Calculated properties

r2SCAN+rVV10 predicts that a shorted capacitor with a tetragonal PbTiO3 (001) ferroelectric layer (P4mm) on SrRuO3(001) with SrO termination and under Ir(001) (17 cation planes thick, ending in TiO2, cubic perovskite SrRuO3 and fcc Ir strained to fit the film, abrupt single-domain model, polarized away from the top interface, at the interface that the polarization points toward) (remark: not checked against measurements) has a distance from the film's outermost cations to the electrode's first plane of 1.94 Å, a buckling of the electrode's first plane of 0.29 Å, a Bader charge of the nearer half of the electrode of -0.17 e/nm², a mean Bader charge of the film's outermost O of -1.29 e and a greatest height of the film's O beyond its outermost cations of -0.20 Å. r2SCAN+rVV10 gives the short-circuited Ir/o-Hf0.5Zr0.5O2/Ir heterostructure (polar Pca2_1 phase, all layers (111)-oriented) (6 cation planes thick, ordered alloy, fcc Ir strained to fit the film, abrupt single-domain model, polarization counted from cubic fluorite, with 1/2 O removed and 1/2 F added for each outermost cation at its top interface, polarized away from the top interface, at the interface that the polarization points toward) (remark: not checked against measurements) a distance from the film's outermost cations to the electrode's first plane of 2.76 Å, a buckling of the electrode's first plane of 0.15 Å, a Bader charge of the nearer half of the electrode of -1.44 e/nm², a mean Bader charge of the film's outermost O of -1.24 e and a greatest height of the film's O beyond its outermost cations of 0.77 Å. r2SCAN+rVV10 predicts that a short-circuited capacitor of tetragonal P4mm PbZr0.5Ti0.5O3(001) with VN(001) electrodes (17 cation planes thick, ending in PbO, ordered alloy, rock-salt VN strained to fit the film, abrupt single-domain model, at the interface that the polarization points toward) (remark: not checked against measurements) has a distance from the film's outermost cations to the electrode's first plane of 2.71 Å, a buckling of the electrode's first plane of 0.29 Å, a Bader charge of the nearer half of the electrode of -0.84 e/nm², a mean Bader charge of the film's outermost O of -1.22 e and a greatest height of the film's O beyond its outermost cations of -0.20 Å. r2SCAN+rVV10 gives a ferroelectric o-phase (Pca21) ZrO2 (001) layer between two grounded W (110) contacts (8 cation planes thick, bcc W strained to fit the film, abrupt single-domain model, polarization counted from cubic fluorite, with 1/2 F added for each outermost cation at its top interface, polarized away from the top interface, at the interface that the polarization points away from) (remark: not checked against measurements) a distance from the film's outermost cations to the electrode's first plane of 3.10 Å, a buckling of the electrode's first plane of 0.27 Å, a Bader charge of the nearer half of the electrode of 5.21 e/nm², a mean Bader charge of the film's outermost F of -0.80 e, a mean Bader charge of the film's outermost O of -1.25 e and a greatest height of the film's F beyond its outermost cations of 1.19 Å.